| Compound | Space group | Theory | Hole effective mass (harmonic mean over directions) [mₑ] |
|---|---|---|---|
| Sb2SiO5 | Cmc21 | EV93 | 1.975 |